gaseous WCl2Br3⁻, triplet, anion of: tribromodichlorotungsten by ωB97X-D3(BJ) → zero-point energy 0.135 eV, lowest harmonic wavenumber 56 cm-1, highest harmonic wavenumber 394 cm-1
cubic NiAl [Pm-3m], [001] shear on (110) at fixed hydrostatic p = 8 GPa, other σ_ij relaxed, σ and ε taken with respect to the unsheared state at p by RPBE → true shear stress (at 1.4% shear strain) 1.79 GPa, true shear stress (at 3.5% shear strain) 4.45 GPa, true shear stress (at 7% shear strain) 8.65 GPa, true shear stress (at 10.5% shear strain) 12.2 GPa, true shear stress (at 14% shear strain) 15.0 GPa, true shear stress (at 17.5% shear strain) 16.7 GPa
organosilica glass (SiCOH) with Si:CH3 = 3:2 (model composition Si27C18O45H54), one Xe atom, min.-energy site, 1 cell, d(center–nearest atom) = 2.93 Å in pristine glass, min. contact d(Xe···H) = 3.07 Å by rev-vdW-DF2 on r2SCAN+rVV10 geometries (remark: not checked against measurements; the glass is a bond-switching model) → solution energy (from the free gas, negative if bound) -0.20 eV
bare m-WO3(001) surface, ordered monolayer of the carboxylic acid C7H6O2 (R-COOH → RCOO* + H*, R = phenyl, H* on a surface anion) by optB88-vdW on rev-vdW-DF2 geometries (remark: not checked against measurements; a small difference, which magnifies errors; at one density or more, protons moved, so the layer isn't quite the equation's product) → reaction energy per added molecule (on going from 1.84 to 3.69 per nm², negative if favourable) -2.0 eV
a-InGaZnO (In:Ga:Zn = 1:1:2), O atom (bonded to 2 In, 1 Ga and 1 Zn; 3.35 Å from the defect) at an O vacancy (charge 0; the missing O was bonded to 2 In and 2 Zn; nearest metals Zn at 1.7 Å, In at 1.7 Å, In at 2.3 Å, Zn at 3.0 Å and Ga at 3.5 Å) by HSE06 on r2SCAN geometries (remark: such values missed their lab check; a learned potential made the glass; the structure isn't a minimum in HSE06) → quadrupole coupling C_Q of ¹⁷O -1.78 MHz
Si(100)-(2×1) with the dangling bond of every dimer atom saturated by one Cl, Si atom (in H2ISi; bonded to 2 H and I, and to Cl of the surface) of reacted SiH2I2 (split into ClH2ISi (with Cl from the slab, with no bond to the surface) and I (on Si)), adsorbed at a surface density of 0.85 × 10¹⁴ per cm² by PBEsol ΔSCF on r2SCAN+rVV10 geometries (remark: its lab check passed, but had no case like this; other products may be lower) → core-level Si 2p3/2 binding energy (from the vacuum level of the adsorbate-free surface, calibrated to one measured line) 107.46 eV, core-level Si 2p3/2 binding-energy shift (relative to the substrate's own line) 2.45 eV
Pb-doped antipolar orthorhombic Pbca Hf0.5Zr0.5O2 with 9.38% Pb on the cation sites and 4.69% charge-compensating O vacancies on the O sites, fully relaxed Zr15Hf14Pb3O61 supercell, one special quasi-random structure by r2SCAN (remark: not checked against measurements) → shortest edge of the pseudocubic cell 5.017 Å, middle edge of the pseudocubic cell 5.154 Å, longest edge of the pseudocubic cell 5.294 Å
amorphous indium zinc oxide with an atomic In:Zn ratio of 1:2, O atom (bonded to 2 In and 2 Zn; 3.01 Å from the defect) at an O vacancy (charge 0; the missing O was bonded to 2 In and 3 Zn; nearest metals Zn at 2.0 Å, In at 2.0 Å, Zn at 2.1 Å, In at 2.2 Å and Zn at 2.5 Å) by r2SCAN (remark: such values missed their lab check; a learned potential made the glass; it may ionize in a larger cell) → quadrupole coupling C_Q of ¹⁷O 2.01 MHz, field-gradient asymmetry η 0.76
OH-terminated amorphous HfO2 (6.7 OH nm⁻²), O atom (bonded to H and C, and to Hf of the surface) of intact adsorbed EtOH, adsorbed at a surface density of 0.84 × 10¹⁴ per cm² by r2SCAN on r2SCAN+rVV10 geometries (remark: one small patch, and a learned potential made the glass) → Bader charge of O (ground state) -1.20 e, Bader charge of O (with the core hole, counting its charge) -0.81 e, adsorbate's gain of Bader electrons with the core hole (which overstates the charge transfer) 0.16
RuH(PF2)(PF3)2* fragmentation step giving RuH(PF2)(PF3)* + PF3* on an Ru(0001) slab by rev-vdW-DF2 (remark: this method missed its lab check; an earlier saddle may be higher) → activation barrier from the adsorbed reactant 0.62 eV
MoCl5(g) + 13/4 SiH2I2(g) → MoSi2(s) + 5/4 SiCl4(g) + 13/2 HI(g) by ωB97M-V with measured sublimation enthalpies and rev-vdW-DF2's formation energy of the solid (remark: this method missed its lab check) → reaction enthalpy at 298 K -2.73 eV
Σ79 (10 7 3)[-111] symmetric tilt grain boundary in bcc Mo by PBEsol (remark: not checked against measurements) → work of separation 4.60 J/m²
orthorhombic NiSi [Pnma], Cl at a vacancy trap on the Ni sublattice, 5 Ni and 1 Si neighbouring Cl, after migration of one Si from its own sublattice to that of Ni by r2SCAN+rVV10 on rescaled r2SCAN geometries (remark: not checked against measurements; the small cell strains the interstitial, raising its energy) → binding energy of interstitial Cl to the vacancy (positive if they attract, without zero-point energy) 2.13 eV, binding energy of interstitial Cl to the vacancy (positive if they attract, with zero-point energy from r2SCAN) 2.13 eV
WSSe/WSe2 heterobilayer with AbA BcB stacking (top layer Se-W-S from the bottom up), stacking listed bottom to top, anions in uppercase, layers strained to a common in-plane lattice constant by r2SCAN+rVV10 (remark: not checked against measurements) → theoretical band gap 1.5 eV
the gas-phase reaction Al(CH3)3 + SiH(NH2)3 → AlH(CH3)2 + Si(CH3)(NH2)3, second reactant: a molecular model of a hydride on nitride; surface modeled: silicon nitride by ωB97M-V//ωB97X-D3(BJ) (remark: another of the model's groups binds in the highest saddle, which may lie too low) → Eckart tunneling factor at the highest transition state (100 °C) 1, Eckart tunneling factor at the highest transition state (200 °C) 1, Eckart tunneling factor at the highest transition state (300 °C) 1, Eckart tunneling factor at the highest transition state (400 °C) 1
Ni(CO)3⁻ formation from gaseous Ni(CO)3(OH2) by electron-induced dipolar dissociation with loss of H2O⁺ by PBE0-D3(BJ)//ωB97X-D3(BJ) (remark: not checked against measurements) → thermochemical threshold energy at 0 K 11.39 eV
Si–O bond cleavage in SiF3-OSi(OH)3 (a cluster model of SiO2) by H3PO4 together with H3O⁺ in aqueous solution, 1 M pre-complexed etchant, +3 explicit H2O, associative route by r2SCAN-D4/SMD//B3LYP-D4 (remark: this method missed its lab check; in ωB97M-V/SMD it lies below a neighboring minimum, so is no barrier from that side; a structure keeps a stray imaginary mode; the vibrations don't confirm a saddle) → Gibbs energy of the third transition state relative to the separated reactants (H transfer, 25 °C) 27.4 kJ/mol
zinc-blende Ge0.5Si0.5 [F-43m], Ni in an interstitial position, ordered structure, neutral charge state, defect concentration 1×10²⁰ cm⁻³ by HSE06 (partly with r2SCAN force constants) + T-matrix and Boltzmann transport (remark: the same calculation in r2SCAN missed its lab check; the real, disordered material conducts heat much less well; rough, as an atom is too loosely held to be harmonic) → lattice thermal conductivity at 300 K (with only the defect's force-constant change, as if it had no mass) 89.3 W/(m K)
B1 MgO, H in an interstitial position paired with H in an interstitial position, charge -1, spin 1/2, about D2h symmetry, nucleus: Mg with 1 H at 2.04 Å and 6 O at 2.04 to 2.19 Å, 2.04 Å from the atom with the most spin, mean of 4 alike by DD-PBE0 on HSE06 geometries (remark: this charge is never the stable one) → quadrupole coupling eQVzz/h of ²⁵Mg -4.38 MHz, net spin on the atom (in its Voronoi cell) 0.011 electrons
gas-phase dissociative electron attachment e⁻ + SiF2(OiPr) → SiF2 + OiPr⁻ by ωB97M-V//ωB97X-D3(BJ) (remark: not checked against measurements) → thermochemical threshold energy at 0 K 0.98 eV
F on O's site in amorphous In-Ga-Zn oxide (In:Ga:Zn = 1:2:1), at an O site originally bonded to Zn at 1.93 Å, Zn at 1.94 Å, Zn at 2.01 Å, Ga at 2.02 Å, Fermi level at the conduction band minimum, against ½F2 and ½O2 by HISS (remark: a learned potential made the glass; not checked against measurements; one site in one model) → formation energy (charge +1) -0.86 eV, formation energy (charge -1) 0.28 eV
low-density non-crystalline InGaZnO4 (mass density 5.24 g/cm³), O atom (neighbours Ga at 1.83 Å (which has 3 O), In at 2.15 Å (5 O), In at 2.17 Å (5 O); 2.78 Å from the defect) at an O vacancy (charge +1; the missing O was bonded to 2 Ga and 2 Zn; nearest metals Ga at 1.7 Å, Zn at 2.1 Å, Zn at 2.3 Å, Ga at 2.6 Å and Zn at 3.5 Å) by HSE06 on r2SCAN geometries (remark: a learned potential made the glass; the structure isn't a minimum in HSE06; this form is never the stable one in HSE06) → net s spin on the atom (in its PAW sphere) 0.008 electrons, net p spin on the atom (in its PAW sphere) 0.052 electrons
COOH adsorbed on Si-terminated CoSi2(111) by optB88-vdW//rev-vdW-DF2 (remark: the same calculation in rev-vdW-DF2 missed its lab check) → formation energy (against H2O(g), CH4(g) and H2(g)) 1.26 eV
B2 OsAl, r2SCAN-optimized geometry by PBEsol + Boltzmann transport with a constant mean free path (remark: the same calculation in r2SCAN missed its lab check) → ordinary weak-field Hall coefficient at 295 K (negative if electron-like) 1.30 ×10⁻¹⁰ m³/C
Rh(111) surface, no adsorbates or surface termination groups, reaction BCl3 → BCl2* + Cl* (dissociative adsorption), cell cross-section 0.99 nm² parallel to the surface by r2SCAN+rVV10 (remark: r2SCAN+rVV10's magnetism here may be an artefact) → zero-point correction to the activation barrier (from the adsorbed state) -0.02 eV, zero-point correction to the transition-state energy (relative to the separated reactants) -0.03 eV, zero-point correction to the adsorption energy before reaction 0.00 eV, zero-point correction to the reaction energy (from the separated reactants to the product) -0.02 eV
Cu(111) with an adatom, reaction Cu* + 2 Htfac(g) → Cu(tfac)2(g) + H2(g) (tfac = trifluoroacetylacetonate) at the added Cu atom (originally bonded to 3 Cu), 1.37 nm² cell by r2SCAN+rVV10 (remark: not checked against measurements) → overall reaction energy per atom removed 0.00 eV
O-site Cl dopant in amorphous InGaZnO (In/Ga/Zn = 1/3/2), E_F at CBM, vs. ½Cl2 and ½O2, original O-site coordination: 1 Ga (1.89 Å) + 3 Zn (1.99, 1.99, 2.00 Å) by HSE06 (remark: a learned potential made the glass; not checked against measurements; one site in one model; includes a lasting rearrangement of the glass) → formation energy (charge +1) 2.08 eV
MoOCl3 + CH3 → MoOCl2 + CH3Cl TS (abstraction, gas phase), triplet pathway by ωB97X-D3(BJ) → Mo-Cl distance (breaking bond) 2.26 Å, Mo-Cl Mayer bond order (breaking bond) 0.96, C-Cl distance (forming bond) 2.40 Å, C-Cl Mayer bond order (forming bond) 0.28
gas-phase formation of Cl⁻ and HCO from the loosely held adduct HCOCl⁻ by ωB97M-V//ωB97X-D3(BJ) (remark: not checked against measurements) → dissociation energy at 0 K 0.61 eV
the gas-phase reaction TaF4(NEtMe) → TaF4 + NEtMe by ωB97M-V//PBE0-D3(BJ) (remark: not checked against measurements) → bond dissociation enthalpy at 298 K 351.6 kJ/mol, Gibbs energy of reaction at 298 K and 1 bar 296 kJ/mol, Gibbs energy of reaction at 500 K and 1 bar 257 kJ/mol, Gibbs energy of reaction at 700 K and 1 bar 219 kJ/mol
2H-WS2:V (P63/mmc, 12.5% W-site substitution, [V] = 2.3×10²¹ cm⁻³), bulk layered structure, periodically repeated neutral impurities, r2SCAN+rVV10 lattice of the pure host, spin-orbit coupling not included by HSE06 on r2SCAN+rVV10 geometries (remark: not checked against measurements) → Fermi level below the valence band edge (undoped host with as many holes in rigid bands) 0.745 eV, density of states at the Fermi level (undoped host with as many holes in rigid bands) 9.6e+21 per eV per cm³
amorphous In2O3, O atom (neighbours In at 2.11 Å (which has 5 O), In at 2.13 Å (6 O), In at 2.16 Å (6 O), In at 2.44 Å (5 O)), defect-free, quenched sample 4 by r2SCAN (remark: not checked against measurements; a learned potential made the glass) → initial-state O 1s binding-energy shift (relative to its element's mean in the defect-free film) 0.10 eV